With DFT-r2SCAN, we obtain for interstitial F (Fᵢ) in Ni₂Al₃ intermetallic (P-3m1, No. 164) a relaxation volume in a 180-site supercell of 6.8 Å^3, a shortest defect–Al distance of 1.90 Å and a QTAIM charge of the F defect atom of -1.01 e.
With DD-r2SCAN, we obtain for a substitutional Hg impurity at the Zr site (Hg_Zr) in monoclinic zirconium(IV) oxide (net magnetization 1 μB (q = -1), 0 μB (q = -2)) (remark: one charge is never the lowest (negative U); the carrier changes its orbital on the way; the host also self-traps holes; from an extrapolated curve; such barriers missed their lab check, and real ones can be far lower) a classical h⁺ capture barrier (CCD curve crossing, q_initial = -2) of 0.20 eV.
With ωB97M-V/C-PCM//B3LYP-D4, we obtain for the cleavage of the Si–Ge bond by aqueous HF₂⁻ in the Si(GeH₃)₂(OH)-GeH₃ cluster model of SiGe (with 3 extra explicit water molecules and 1 M etchant, via an associative route) (remark: this method missed its lab check; in ωB97M-V/SMD it lies below a neighboring minimum, so is no barrier from that side) a TS3 free energy referenced to the free reactants (H transfer, 25 °C) of 57.6 kJ mol⁻¹.
With RPBE on rescaled PBEsol geometries, we obtain for a self-supporting film (orientation (110), thickness 0.8 nm) of cobalt monoaluminide (Pm-3m, No. 221) (slab of 4 atomic layers, ordered H adlayer (8.9 atoms/nm²) on the top surface) (remark: this method missed its lab check on elements' work functions) a (Φ_top + Φ_bottom)/2 of 4.62 eV.
With CCSD(T)//ωB97X-D3(BJ), we obtain for the gas-phase dissociation BH2(OMe) → BH(OMe) + H (remark: not checked against measurements) a ΔE_diss(0 K) of 4.44 eV.
Calculations on an O atom (bonded to 2 In and 1 Zn; 3.38 Å from the defect) at an O vacancy (charge +2; the missing O was bonded to 3 In and 1 Zn; nearest metals Zn at 2.1 Å, In at 2.2 Å, In at 2.5 Å, In at 2.7 Å and Zn at 3.4 Å) in a-In-Zn-O (cation ratio In:Zn = 1:1) with DFT-r2SCAN (remark: such values missed their lab check; a learned potential made the glass) yield a C_Q(¹⁷O) of 5.43 MHz and an asymmetry parameter of the nuclear quadrupole interaction of 0.61.
With DFT-r2SCAN, we obtain for the polar Pca2₁ phase of HfO₂ with 3.12 cat.% Ba and compensating vacancies on 1.56% of O sites (in-plane cell vectors of the polar phase's (111) plane scaled by +1% biaxial strain, own orientation of lowest energy, one special quasi-random Hf₃₁BaO₆₃ cell) (remark: not checked against measurements) a relative energy (polar Pca2_1 film = 0) of 0.0 meV per formula unit.
Calculations on the gas-phase reaction TeEt2 → TeEt + Et with a collision-limit estimate on ωB97M-V//PBE0-D3(BJ) (remark: not checked against measurements) yield a log10 k∞ (s⁻¹), upper bound, 200 °C of -3.4, a log10 k∞ (s⁻¹), upper bound, 300 °C of 0.7 and a log10 k∞ (s⁻¹), upper bound, 400 °C of 3.5.
Calculations on gold (Fm-3m, No. 225) with DFT-r2SCAN (remark: not checked against measurements) yield a bulk ballistic conductance per unit area along [100] at 300 K of 0.867 ×10¹⁵ S/m².
With r2SCAN+rVV10, we obtain for the etch step (*Si)2(*SiCl)SiCl + HCl(g) → (*Si)2SiCl2 + *SiHCl (HCl breaking the Si-Si dimer bond; biaxially strained by -2%) on (2×1)-reconstructed Si(100) surface with each dimer atom capped by a single Cl (lateral cell size: 1.14 nm²) a Si–Cl distance of the newly created bond at the product geometry of 2.07 Å and a Si–H distance of the newly created bond at the product geometry of 1.51 Å.
With r2SCAN on r2SCAN+rVV10 geometries, we obtain for a surface O atom (bonded to 2 Hf, and to Hf of the adsorbate; 0.6 Å below the adsorbate-free surface's top heavy atom) beside the adsorbed product of the step O-H* + O-Hf(OH)3* → (O)2Hf(OH)2* + H2O (earlier: HfCl4 binds at O-H and loses Cl as HCl, then H2O replaces the grafted group's Cl with OH, releasing HCl (three times)) on hydroxylated monoclinic HfO2(-111), with 2.3 terminal OH and 2.3 bridging OH per nm² (coverage 0.76 per nm²) (remark: the product may have lower forms) a Q_Bader of O (ground state) of -1.27 e and a Bader charge of O with the core hole (hole charge included) of -0.76 e.
With DFT-r2SCAN, we obtain for a Zn atom (bonded to 4 O; 1.88 Å from the defect) at an O vacancy (charge +2; the missing O was bonded to 2 Ga and 1 Zn; nearest metals Zn at 1.9 Å, Ga at 2.1 Å, Ga at 2.7 Å, In at 3.6 Å and Ga at 3.8 Å) in amorphous InGaZnO4 (remark: not checked against measurements; a learned potential made the glass; includes a lasting rearrangement of the glass; without the cell's charged background, about 0.2 eV higher per unit of positive charge; with the core hole its sign may differ) a ΔEB(Zn 1s, initial state) with respect to the pristine-film Zn average of -0.12 eV and an initial-state contribution to the Zn 1s binding energy shift, referenced to the same atom with no defect present of -0.47 eV.
Calculations on amorphous Ta48Al12C40 (melt-quenched) with DFT-PBEsol (remark: some light atoms bonded to each other; one sample is partly crystalline; a learned potential made the glass) yield a representative Al-to-nearest-Al distance of 2.70 Å, a typical Al–C distance (closest C to each Al) of 2.08 Å, a typical Al–Ta distance (closest Ta to each Al) of 2.72 Å, a representative C-to-nearest-C distance of 2.86 Å, a typical C–Ta distance (closest Ta to each C) of 2.12 Å and a representative Ta-to-nearest-Ta distance of 2.87 Å.
With HSE06-D3(BJ)//r2SCAN+rVV10, we obtain for the etch step (*Ge)GeF3 + H2O(g) → *GeH + GeF3(OH)(g) (H2O breaking the last Ge-Ge back bond; once the site has reacted with 2 HF) on (2×1)-reconstructed Ge(100) surface with each dimer atom capped by a single H (lateral cell size: 1.28 nm²) (remark: its k-points omit Γ, so the gap may be too wide) a calculated gap between the highest occupied and lowest unoccupied levels of the thin slab before reaction, including surface states of 1.85 eV, an E_HOMO − E_vac of the slab before reaction of -5.67 eV, a slab LUMO energy vs. vacuum before the reaction step of -3.82 eV and a calculated energy gap Eg of the thin slab with its surface states at the transition state of 1.84 eV.
Calculations on Sc on In's site in bixbyite In2O3 (Ia-3) (C2-symmetric In site, neutral) with HSE06 (partly with r2SCAN force constants) + T-matrix and Boltzmann transport (remark: the same calculation in r2SCAN missed its lab check) yield a threshold defect concentration (10% decrease in lattice thermal conductivity κ_lat, 300 K) of 4.4e+20 cm⁻³.
With r2SCAN+rVV10, we obtain for one Cu atom on free-standing monolayer 1H-MoS2 with three empty S columns about one ring (remark: not checked against measurements; leaving the opening costs more) a penetration barrier through the sheet from the landing site of 1.27 eV.